Computed values

InP covered by a-Dy₀.₈Si₀.₂O₁.₆ was studied in r2SCAN with hybrid band edges (remark: a learned potential made the glass; this method failed its lab check; 4f levels left out), where its conduction band offset (barrier for electrons) equals 2.626 eV and its valence band offset (barrier for holes) equals 2.166 eV.
Within r2SCAN meta-GGA, crystalline Mo3VN4 on amorphous ZrO2 (remark: a learned potential made the glass; this method failed its lab check) is found to have an effective workfunction Φ_eff of 3.970 eV.
La₅Si₃ on a Si(111) substrate was studied in r2SCAN with HSE06 band edges (remark: this method failed its lab check), where its Schottky barrier to the conduction band equals 0.41 eV and its Schottky barrier to the valence band equals 0.71 eV.
Within r2SCAN meta-GGA, Na interstitial at the graded Si(110)/SiO₂ interface (1.59×10¹⁴ per cm²) (remark: includes band bending; an idealized interface; this method failed its lab check) is found to have a dopant-induced potential step at the SiO₂/Si interface (positive when SiO₂ bands rise relative to Si) of -1.77 eV.
Within r2SCAN+rVV10, an orthorhombic ScGe₂(010)/cubic V₃Si(110) junction is found to have a work of separation per unit area of 4.54 J m⁻², a shortest film–substrate distance of 2.42 angstrom and a contact potential difference Φ(ScGe₂) − Φ(V₃Si) of 0.86 eV.
the hexagonal Ni₃N(10-11)/zinc-blende AlSb(110) interface was studied in r2SCAN+rVV10 with HSE06 band edges (remark: this method failed a lab check: a barrier's change between two metals on one substrate), where its Schottky barrier to the conduction band equals 0.82 eV and its Schottky barrier to the valence band equals 0.73 eV.
Within r2SCAN+rVV10 with HSE06 band edges, the tetragonal TaTe₄(100)/cubic C(111) interface (remark: this method failed a lab check: a barrier's change between two metals on one substrate) is found to have a Schottky barrier to the conduction band of 3.56 eV and a Schottky barrier to the valence band of 1.74 eV.
Within r2SCAN+rVV10, an orthorhombic Cu₃Ge(001)/fcc Pt(110) junction is found to have a work of separation per unit area of 3.69 J m⁻², a shortest film–substrate distance of 2.38 angstrom and a contact potential difference Φ(Cu₃Ge) − Φ(Pt) of -0.76 eV.
Na on a 6H-SiC(0001) substrate was studied in r2SCAN with HSE06 band edges (remark: this method failed its lab check), where its Schottky barrier to the conduction band equals 1.28 eV and its Schottky barrier to the valence band equals 1.63 eV.
P63/mmc Ti2AlN(0001) on R-3m Bi2Se3(0001) was studied in r2SCAN+rVV10 (remark: this method failed a lab check: work of separation), where its work of separation per unit area equals 3.01 J m⁻².
P-3m1 MgO2H2(0001) on F-43m SiC(111)B was studied in r2SCAN+rVV10, where its work of separation per unit area equals 1.17 J m⁻², its shortest film–substrate distance equals 1.77 angstrom and its interface dipole (ID) equals -4.50 eV.
a hexagonal ZrB₂(10-11)/trigonal Ni₂In₃(01-11) junction was studied in r2SCAN+rVV10, where its work of separation per unit area equals 2.45 J m⁻², its shortest film–substrate distance equals 2.04 angstrom and its contact potential difference Φ(ZrB₂) − Φ(Ni₂In₃) equals -0.10 eV.
Within r2SCAN with HSE06 band edges, Zr₃Ga₂ on a diamond(110) substrate (remark: this method failed its lab check) is found to have a Schottky barrier to the conduction band of 4.24 eV and a Schottky barrier to the valence band of 1.05 eV.
Within r2SCAN+rVV10, Mo(110) in contact with ScB₂(10−11) (aluminium diboride structure) is found to have an interface separation energy of 3.93 J m⁻², a work of adhesion W_ad (at most 2γ_metal) of 3.93 J m⁻², a θ_c of 81 deg and a metal–substrate distance of 1.82 angstrom.
Fe₃Mg on a-HfSiO₄ was studied in r2SCAN meta-GGA (remark: a learned potential made the glass; this method failed a lab check: effective work function on HfO₂), where its effective workfunction Φ_eff equals 3.866 eV.
CdS0.625Se0.1875Te0.1875/Hg0.6875Mg0.3125S0.375Se0.625 on InP(001) was studied in HSE06 + spin-orbit coupling, where its barrier height for electrons going from CdS₀.₆₂₅Se₀.₁₈₇₅Te₀.₁₈₇₅ to Hg₀.₆₈₇₅Mg₀.₃₁₂₅S₀.₃₇₅Se₀.₆₂₅ equals -0.546 eV, its barrier height for holes going from CdS₀.₆₂₅Se₀.₁₈₇₅Te₀.₁₈₇₅ to Hg₀.₆₈₇₅Mg₀.₃₁₂₅S₀.₃₇₅Se₀.₆₂₅ equals 0.010 eV, its computed E_g(CdS₀.₆₂₅Se₀.₁₈₇₅Te₀.₁₈₇₅) equals 1.434 eV and its computed E_g(Hg₀.₆₈₇₅Mg₀.₃₁₂₅S₀.₃₇₅Se₀.₆₂₅) equals 0.899 eV.